DFT results

| Crystal | Case | Theory | Remark | Result |
|---|---|---|---|---|
| aminated m-HfO2(001) with 3.8 bridging NH2/nm² and 3.8 bridging OH/nm² | reaction O-H* + HfCl4 → O-HfCl3* + HCl at a full inhibitor layer of aniline (bound by aniline + NH2* → C6H6N* + NH3; 3.8 per nm²), less one molecule per cell,, 1.06 nm² cell | optB88-vdW//r2SCAN+rVV10 | not checked against measurements; the slab has a lower form | ΔE_rxn (separated reactants → separated products) -0.68 eV |
| α-cristobalite SiO2(101) surface with 4.9 Cl atoms per nm² | reaction Cl* + Hf(NEtMe)4 → NEtMe* + HfCl(NEtMe)3 (Hf(NEtMe)4 = tetrakis(ethylmethylamido)hafnium), 1.63 nm² cell | rev-vdW-DF2//r2SCAN+rVV10 | not checked against measurements | ΔE_rxn (separated reactants → separated products) -0.98 eV; overall reaction energy, separated reactants to separated products (annealed surface) -1.08 eV |
| OH-terminated a-MoO3 (4.1 OH/nm²) as a model for molybdenum native oxide | reaction Mo(C6H6)2 → C12H11Mo* + H* (by C-H scission, and then H2O leaves to the gas, taking the surface's OH with it), 1.46 nm² cell | r2SCAN+rVV10 | not checked against measurements; a structure isn't fully relaxed; one patch of a glass that a learned potential made; other bonds change too; the path was followed in a higher electronic state | ΔE_rxn (separated reactants → adsorbed products, surface annealed) -1.86 eV; energy required to desorb the gaseous product 0.97 eV |
| wurtzite ZnO(0001) surface hydroxylated with 5.6 OH/nm² at bridging sites | reaction Mo(CO)6 → MoC6O6* (in which the surface's O-H bond parts), 1.08 nm² cell | rev-vdW-DF2//r2SCAN+rVV10 | not checked against measurements; the polar slab has an unscreened field | ΔE_rxn (separated reactants → adsorbed products, surface annealed) -1.14 eV |
| bare W(110) | reaction C11H26NSi* → C8H17* + C3H9NSi* at a full inhibitor layer of (dimethylamino)dimethyl(octyl)silane (bound by SiMe2(nOct)(NMe2) → SiC11H26N* + CH3*; 1.3 per nm²), 1.48 nm² cell | optB88-vdW//r2SCAN+rVV10 | r2SCAN+rVV10 missed its lab check on layers' densities and losses; the products may lie far above their lowest places | heat of reaction at the DFT energy level (ΔE), to adsorbed products 0.03 eV |
| bare TiN(100) | reaction Ru(tmm)(CO)3 → Ru(tmm)(CO)2* + CO* (Ru(tmm)(CO)3 = tricarbonyl(trimethylenemethane)ruthenium) at a full inhibitor layer of acetone (bound by acetone → C3H5O* + ½ H2; 3.4 per nm²), 1.78 nm² cell | rev-vdW-DF2//r2SCAN+rVV10 | not checked against measurements; its electronic state is in doubt; other bonds change too | reaction energy from the separated reactants to the adsorbed products 0.64 eV |
| clean Cu(110) surface | reaction [C4H9S]* + MoCl5 → Cl* + [C4H9S]MoCl4 at a full inhibitor layer of butanethiol (bound by BuSH → C4H9S* + ½ H2; 5.6 per nm²), less one molecule per cell,, 1.08 nm² cell | r2SCAN+rVV10 | not checked against measurements | ΔE_rxn (separated reactants → separated products) -0.16 eV |
| clean Ir(111) surface | reaction [C4H9S]* + MoO2Cl2 → Cl* + [C4H9S]MoO2Cl at a full inhibitor layer of butanethiol (bound by BuSH → C4H9S* + ½ H2; 5.7 per nm²), 1.59 nm² cell | r2SCAN+rVV10 | not checked against measurements | ΔE_rxn (separated reactants → separated products) 2.19 eV |
| wz-CoO(0001) with 5.7 bridging OH nm⁻², as a model of the native oxide on cobalt | reaction Ru(tmm)(CO)3 → C7H5O3Ru* + H* (by C-H scission, and then H2O leaves to the gas; Ru(tmm)(CO)3 = tricarbonyl(trimethylenemethane)ruthenium) at a full inhibitor layer of butanethiol (bound by BuSH + OH* → C4H9S* + H2O; 5.7 per nm²), less one molecule per cell,, 1.40 nm² cell | r2SCAN+rVV10 | not checked against measurements | reaction energy from the separated reactants to the adsorbed products 1.83 eV; ΔE_rxn (separated reactants → separated products) 2.19 eV |
| bare cubic TaN(100), distorted | reaction MoCl5 → MoCl4* + Cl* at a full inhibitor layer of 3-hexyne (bound by hexyne → C6H9* + ½ H2; 3.2 per nm²), 1.54 nm² cell | r2SCAN+rVV10 | not checked against measurements; the ideal slab's distortion is peculiar to this cell; the inhibitors move aside, over an unknown barrier | reaction energy from the separated reactants to the adsorbed products -0.59 eV |
| clean Ru(0001) surface | reaction Ir(MeCp)(chd) → Ir(MeCp)* + chd* (Ir(MeCp)(chd) = (1,3-cyclohexadiene)(methylcyclopentadienyl)iridium), 1.01 nm² cell | optB88-vdW//r2SCAN+rVV10 | not checked against measurements | ΔE_rxn (separated reactants → adsorbed products, surface annealed) -3.70 eV |
| amorphous WO3 with 4.1 OH per nm² (a model of tungsten's native oxide), carrying the product of Mo(C6H6)2 → Mo(C6H6)* + C6H6 | reaction Mo(C6H6)* + H2 → Mo(H2)* + C6H6, 1.46 nm² cell | r2SCAN+rVV10 | not checked against measurements; one patch of a glass that a learned potential made; the precursor's own reaction is doubtful; the reference surface relaxed to a lower form | ΔE_rxn (separated reactants → separated products) 1.26 eV |
| β-Si3N4(0001) with 6.0 OH and 6.0 NH per nm², carrying the product of O-H* + Ru(EtCp)(NC4H4) → O-Ru(EtCp)* + pyrrole | reaction Ru(EtCp)* + H2 → RuH* + EtCpH, 1.50 nm² cell | rev-vdW-DF2//r2SCAN+rVV10 | not checked against measurements; other bonds change too; the slab has a lower form | reaction energy from the separated reactants to the adsorbed products -0.53 eV; ΔE_rxn (separated reactants → separated products) 2.74 eV; energy required to desorb the gaseous product 3.28 eV |
| disordered RuO2 layer on Ru(0001), with 3.8 OH per nm² (a model of ruthenium's native oxide) | reaction Ru(EtCp)2 → C14H17Ru* + H* (by C-H scission; Ru(EtCp)2 = bis(ethylcyclopentadienyl)ruthenium), 1.57 nm² cell | RPBE//r2SCAN+rVV10 | not checked against measurements; its electronic state is in doubt; one patch of a glass that a learned potential made | reaction energy from the separated reactants to the adsorbed products 0.29 eV |
| dimerized Si(100)-(2×1) slab bearing one OH per dimer along one side of the row and one H per dimer along the other | reaction Si-H* + MoCl5 → Si-Cl* + MoHCl4 at a full inhibitor layer of (dimethylamino)trimethylsilane (bound by SiMe3(NMe2) + H* → SiC3H9* + C2H7N; 3.4 per nm²), less one molecule per cell,, 1.18 nm² cell | HSE06-D3(BJ)//r2SCAN+rVV10 | not checked against measurements | reaction energy from the separated reactants to the adsorbed products -1.10 eV; ΔE_rxn (separated reactants → separated products) -0.40 eV |
| amorphous Al2O3 surface with an OH density of 7.2 nm⁻² | reaction [C7H5O2]* + MoCl5 → Cl* + [C7H5O2]MoCl4* at a full inhibitor layer of benzoic acid (bound by PhCOOH + OH* → C7H5O2* + H2O; 4.5 per nm²), less one molecule per cell,, 1.11 nm² cell | optB88-vdW//r2SCAN+rVV10 | not checked against measurements; a chelated product may be lower; a product has no bond to the surface, and might desorb; one patch of a glass that a learned potential made; other bonds change too; the slab has a lower form | reaction energy from the separated reactants to the adsorbed products 0.02 eV |